Compound, Space group, Method, Theoretical VBM–CBM gap [eV]
InGaSn2O6, R3, r²SCAN+D3(BJ), 1.1